Simulation summary

With DFT-r2SCAN, we obtain for ordered Ba0.5Sr0.5MgIn (P-3m1) a plasma frequency of 2.85 eV, a root-mean-square Fermi velocity of 4.81 ×10⁵ m/s, an electrical resistivity times electron MFP of 30.9 ×10⁻¹⁶ Ω m², a minimum plasma energy ħω_p of 2.60 eV, a largest principal value of ωp of 2.97 eV and a product of resistivity and electron mean free path along the most favourable axis of 29.5 ×10⁻¹⁶ Ω m².
With DFT-r2SCAN, we obtain for Sr2Rh3Sn5 (Ibam) a plasma frequency of 2.43 eV, a root-mean-square Fermi velocity of 3.02 ×10⁵ m/s, an electrical resistivity times electron MFP of 27.4 ×10⁻¹⁶ Ω m², a minimum plasma energy ħω_p of 2.02 eV, a largest principal value of ωp of 2.68 eV and a product of resistivity and electron mean free path along the most favourable axis of 22.3 ×10⁻¹⁶ Ω m².
Calculations on TlRhNpSe3 (Cmcm) with r²SCAN+rVV10 yield a plasma frequency of 2.08 eV, a root-mean-square Fermi velocity of 2.91 ×10⁵ m/s, an electrical resistivity times electron MFP of 36.9 ×10⁻¹⁶ Ω m², a minimum plasma energy ħω_p of 1.31 eV, a largest principal value of ωp of 3.08 eV and a product of resistivity and electron mean free path along the most favourable axis of 18.6 ×10⁻¹⁶ Ω m².
Calculations on CaPd3Bi (Imma) with DFT-r2SCAN yield a plasma frequency of 3.86 eV, a root-mean-square Fermi velocity of 5.99 ×10⁵ m/s, an electrical resistivity times electron MFP of 21.5 ×10⁻¹⁶ Ω m², a minimum plasma energy ħω_p of 2.88 eV, a largest principal value of ωp of 4.48 eV and a product of resistivity and electron mean free path along the most favourable axis of 18.3 ×10⁻¹⁶ Ω m².
Calculations on L21 Ni2VGa with DFT-r2SCAN yield a plasma frequency of 3.58 eV, a root-mean-square Fermi velocity of 2.87 ×10⁵ m/s and an electrical resistivity times electron MFP of 11.2 ×10⁻¹⁶ Ω m².
With DFT-r2SCAN, we obtain for Sr2NiPt3Al4 (P-4m2) a plasma frequency of 4.59 eV, a root-mean-square Fermi velocity of 5.68 ×10⁵ m/s, an electrical resistivity times electron MFP of 13.8 ×10⁻¹⁶ Ω m², a minimum plasma energy ħω_p of 3.52 eV, a largest principal value of ωp of 5.04 eV and a product of resistivity and electron mean free path along the most favourable axis of 10.9 ×10⁻¹⁶ Ω m².
Calculations on FeNiZn2 (P4/mmm) with DFT-r2SCAN yield a plasma frequency of 5.78 eV, a root-mean-square Fermi velocity of 6.19 ×10⁵ m/s, an electrical resistivity times electron MFP of 10.7 ×10⁻¹⁶ Ω m², a minimum plasma energy ħω_p of 5.39 eV, a largest principal value of ωp of 6.49 eV and a product of resistivity and electron mean free path along the most favourable axis of 9.81 ×10⁻¹⁶ Ω m².
With DFT-r2SCAN, we obtain for LaFe2C3 (Cmcm) a plasma frequency of 0.95 eV, a root-mean-square Fermi velocity of 2.43 ×10⁵ m/s, an electrical resistivity times electron MFP of 144 ×10⁻¹⁶ Ω m², a minimum plasma energy ħω_p of 0.69 eV, a largest principal value of ωp of 1.15 eV and a product of resistivity and electron mean free path along the most favourable axis of 102 ×10⁻¹⁶ Ω m².
Calculations on RhPd3Zn4 (Pmmm) with DFT-r2SCAN yield a plasma frequency of 5.36 eV, a root-mean-square Fermi velocity of 9.23 ×10⁵ m/s, an electrical resistivity times electron MFP of 16.9 ×10⁻¹⁶ Ω m², a minimum plasma energy ħω_p of 5.16 eV, a largest principal value of ωp of 5.71 eV and a product of resistivity and electron mean free path along the most favourable axis of 14.1 ×10⁻¹⁶ Ω m².
Calculations on Sr3Au2 (R-3) with DFT-r2SCAN yield a plasma frequency of 2.28 eV, a root-mean-square Fermi velocity of 3.51 ×10⁵ m/s, an electrical resistivity times electron MFP of 35.7 ×10⁻¹⁶ Ω m², a minimum plasma energy ħω_p of 2.03 eV, a largest principal value of ωp of 2.71 eV and a product of resistivity and electron mean free path along the most favourable axis of 26.9 ×10⁻¹⁶ Ω m².
Calculations on La2Pt3Sn (P6_3/mmc) with DFT-r2SCAN yield a plasma frequency of 2.80 eV, a root-mean-square Fermi velocity of 3.04 ×10⁵ m/s, an electrical resistivity times electron MFP of 24.1 ×10⁻¹⁶ Ω m², a minimum plasma energy ħω_p of 1.72 eV, a largest principal value of ωp of 3.21 eV and a product of resistivity and electron mean free path along the most favourable axis of 19.5 ×10⁻¹⁶ Ω m².
Calculations on Nb14MoZn (P4/mmm) with DFT-r2SCAN yield a plasma frequency of 5.12 eV, a root-mean-square Fermi velocity of 4.10 ×10⁵ m/s, an electrical resistivity times electron MFP of 8.43 ×10⁻¹⁶ Ω m², a minimum plasma energy ħω_p of 5.03 eV, a largest principal value of ωp of 5.17 eV and a product of resistivity and electron mean free path along the most favourable axis of 8.39 ×10⁻¹⁶ Ω m².
With DFT-r2SCAN, we obtain for Gd2Co2Br (P-6m2) a plasma frequency of 2.45 eV, a root-mean-square Fermi velocity of 2.05 ×10⁵ m/s, an electrical resistivity times electron MFP of 21.3 ×10⁻¹⁶ Ω m², a minimum plasma energy ħω_p of 1.28 eV, a largest principal value of ωp of 2.86 eV and a product of resistivity and electron mean free path along the most favourable axis of 16.6 ×10⁻¹⁶ Ω m².
With DFT-r2SCAN, we obtain for Sr4Mg3Zn2 (C2/m) a plasma frequency of 3.24 eV, a root-mean-square Fermi velocity of 4.40 ×10⁵ m/s, an electrical resistivity times electron MFP of 22.8 ×10⁻¹⁶ Ω m², a minimum plasma energy ħω_p of 2.43 eV, a largest principal value of ωp of 4.26 eV and a product of resistivity and electron mean free path along the most favourable axis of 14.8 ×10⁻¹⁶ Ω m².
With DFT-r2SCAN, we obtain for SrAuGe (P-6m2) a plasma frequency of 4.61 eV, a root-mean-square Fermi velocity of 6.54 ×10⁵ m/s, an electrical resistivity times electron MFP of 16.7 ×10⁻¹⁶ Ω m², a minimum plasma energy ħω_p of 3.71 eV, a largest principal value of ωp of 4.99 eV and a product of resistivity and electron mean free path along the most favourable axis of 16.0 ×10⁻¹⁶ Ω m².
With DFT-r2SCAN, we obtain for Pd3Zn2Al (P-3m1) a plasma frequency of 7.64 eV, a root-mean-square Fermi velocity of 9.40 ×10⁵ m/s, an electrical resistivity times electron MFP of 8.19 ×10⁻¹⁶ Ω m², a minimum plasma energy ħω_p of 7.44 eV, a largest principal value of ωp of 7.73 eV and a product of resistivity and electron mean free path along the most favourable axis of 7.99 ×10⁻¹⁶ Ω m².